Computed values

r²SCAN+rVV10 gives amorphous Hf–La–O (28.8 at.% Hf, 5.5 at.% La and 65.8 at.% O) (remark: a learned potential made the glass) a density (d) of 8.850 g/cm^3, a Young's modulus of 140 GPa, a mean cation coordination number of 6.51, a bond length (mean) of 2.178 Å and a formation energy per atom of -3.75 eV per atom.

r²SCAN+rVV10 predicts that amorphous Si–Al–O–N (27.7 at.% Si, 14.2 at.% Al, 20.9 at.% O and 37.2 at.% N) (remark: a learned potential made the glass) has a density (d) of 2.965 g/cm^3, a Young's modulus of 197 GPa, a mean cation coordination number of 4.08, a bond length (mean) of 1.762 Å and a formation energy per atom of -1.76 eV per atom.

r²SCAN with HSE06's shift predicts that silicon-antimony-tellurium glass (28 at.% Si, 9 at.% Sb and 63 at.% Te) (remark: a learned potential made the glass; this method failed a lab check: Tauc gap, between like materials) has a calculated Tauc-plot optical bandgap of 1.14 eV.

r²SCAN with HSE06's shift predicts that amorphous Ti–Ta–La–O (20.6 at.% Ti, 7.9 at.% Ta, 4.3 at.% La and 67.3 at.% O) (remark: a learned potential made the glass) has a calculated Tauc-plot optical bandgap of 4.21 eV and a RI at 633 nm of 2.294.

r2SCAN predicts that amorphous Hf–Ti–Al–Zr–O (14.4 at.% Hf, 10.6 at.% Ti, 5.1 at.% Al, 4.1 at.% Zr and 65.8 at.% O) (remark: a learned potential made the glass) has a static relative permittivity εr of 20.1.

r²SCAN+rVV10 gives amorphous Al43Hf41Sc11Ta5 oxide (remark: a learned potential made the glass) a density (d) of 6.561 g/cm^3, a Young's modulus of 150 GPa, a mean cation coordination number of 5.60, a bond length (mean) of 1.995 Å and a formation energy per atom of -3.48 eV per atom.

r2SCAN gives amorphous Si:H (58 at.% Si and 42 at.% H, 2.048 g/cc) (remark: a learned potential made the glass) a static relative permittivity εr of 11.9.

r²SCAN with HSE06's shift gives amorphous SiC0.106N1.021 (2.878 g/cc) (remark: a learned potential made the glass; this method failed a lab check: refractive index) a RI at 633 nm of 2.305.

r2SCAN gives amorphous Zr–La–O (24.6 at.% Zr, 10.5 at.% La and 64.9 at.% O) (remark: a learned potential made the glass) a static relative permittivity εr of 25.4.

r²SCAN with HSE06's shift gives amorphous In–Sn–Ga–O (19.5 at.% In, 12.4 at.% Sn, 5.6 at.% Ga and 62.5 at.% O) (remark: a learned potential made the glass) a RI at 633 nm of 2.092.

r2SCAN predicts that amorphous La–Ta–Zr–O (18.9 at.% La, 8.4 at.% Ta, 7.7 at.% Zr and 64.9 at.% O) (remark: a learned potential made the glass) has a static relative permittivity εr of 23.3.

r²SCAN with HSE06's shift gives amorphous Hf–Al–Ti–O (25.3 at.% Hf, 7.6 at.% Al, 1.7 at.% Ti and 65.4 at.% O) (remark: a learned potential made the glass) a calculated Tauc-plot optical bandgap of 4.62 eV and a RI at 633 nm of 2.037.